DFT results

| Crystal | Symmetry | Method | Theoretical band gap [eV] |
|---|---|---|---|
| monoclinic C$_{7}$H$_{3}$F$_{2}$As | P2$_{1}$/m, monoclinic | AK13 | 2.5 |